Simulation summary

| Crystal | Symmetry | Case | Method | Remark | Result |
|---|---|---|---|---|---|
| cubic sodium chromium fluoride (NaCrF$_{6}$) | #225 | Ca$_{Na}$, sublattice concentration 1/4 | r²SCAN+rVV10 | doubtful: the run may have ended in a false, metastable or unconverged electronic or spin state | density of electronic states g(E) within roughly 0.4 eV on either side of the Fermi level 0.391 states/eV per atom |
| tetragonal yttrium cobalt silicide (YCo$_{2}$Si$_{2}$) | #139 | neutral V$_{Y}$, 25-atom supercell | optB88-vdW | - | density of electronic states g(E) within roughly 0.4 eV on either side of the Fermi level 0.583 states/eV per atom |
| orthorhombic ordered TaW$_{0.75}$Mo$_{0.25}$ | #47 | neutral V$_{Ta}$ (next to 8 W), 32-atom supercell | rev-vdW-DF2 | doubtful: the average over energy may be far from the value at the Fermi level itself, and can even change the other way | density of electronic states g(E) within roughly 0.4 eV on either side of the Fermi level 0.814 states/eV per atom |
| RuRh5Ni2 | I4/mmm | Ag substituting for Ru, 1 in 4 | DFT (PBEsol) | - | density of electronic states g(E) within roughly 0.4 eV on either side of the Fermi level 1.485 states/eV per atom; spin polarisation in the vicinity of the Fermi level -0.06 %; net μ$_{spin}$ per cell 12.46 μ_B; maximum atom-resolved spin moment 0.663 μ_B |
| tetragonal Ga$_{2}$AuRh$_{2}$MnTi$_{2}$ | #115 | - | DFT (PBEsol) | - | density of electronic states g(E) within roughly 0.4 eV on either side of the Fermi level 0.501 states/eV per atom |
| cubic yttrium indium oxide (Y$_{6}$In$_{2}$O) | #225 | neutral O$_{i}$, 36-atom supercell | hybrid DFT (HSE06) | - | density of electronic states g(E) within roughly 0.4 eV on either side of the Fermi level 0.709 states/eV per atom |
| tetragonal TaCu$_{3}$Zn$_{2}$ intermetallic | #123 | neutral V$_{Zn}$, 24-atom supercell | hybrid DFT (HSE06) | - | density of electronic states g(E) within roughly 0.4 eV on either side of the Fermi level 0.378 states/eV per atom |
| NbSiSe | P4/nmm | Zn substituting for Si, 1 in 8 | HISS | - | density of electronic states g(E) within roughly 0.4 eV on either side of the Fermi level 0.295 states/eV per atom |